Simulation summary

Q: What does GGA-PBEsol give for a rhombohedral Co-Cu-Sn compound CoCu₅Sn₆(112̄0) slab in R3̄ (d_slab = 3.5 Å)?
A: The E_vac − E_F is 4.35 eV.

Task: estimate the r²SCAN result for a neutral thorium vacancy in triclinic thorium tantalum oxide ThTa₂O₇ in P1̄ (40-atom supercell, referenced to the pure elements).
Answer: defect formation enthalpy ΔH_f 18.14 eV

Task: estimate the r2SCAN+SOC result for neutral boron at an interstitial site in hexagonal Mg-Ir-Rh-In compound Mg₃Ir₂RhIn₃ in P6̄2m (27-atom supercell, referenced to the pure elements) (remark: doubtful: it includes the strain energy of another functional's geometry).
Answer: defect formation enthalpy ΔH_f -0.86 eV

Task: estimate the r2SCAN+D4 result for a monoclinic indium gallium aluminum phosphide InGa₂Al₃P₆(100) slab in C2 (d_slab = 5.9 Å).
Answer: conduction band minimum below the vacuum level 4.98 eV

Q: What does r²SCAN give for monoclinic niobium chromium boride NbCrB₂ in Pm?
A: The density of states within about 0.4 eV of the Fermi energy is 0.481 states/eV per atom.

When undoped GeO2 (rutile, P42/mnm) is measured, the band gap is 4.68 eV.
Q: What does HSE give for Ni substituting for Ge in α-cristobalite GeO2 in P41212 (1 in 8)?
A: The calculated largest energy gap near the Fermi level is 1.656 eV, the calculated gap between the highest occupied and lowest unoccupied levels is 1.656 eV, the total spin magnetic moment of the cell is 4 Bohr magnetons and the largest local spin magnetic moment μ_spin is 2.203 Bohr magnetons.

Q: What does r²SCAN give for a phosphorus atom occupying a sulfur lattice site (next to 2 Th) in triclinic Cs₂H₂S₄Th in P1̄ (1 out of 16) (remark: doubtful)?
A: The largest local spin magnetic moment μ_spin is 0.571 Bohr magnetons.

Q: What does HSE give for monoclinic Ag₃O₈P₂Sc in C2/m?
A: The average volume per atom is 12.7 A^3/atom.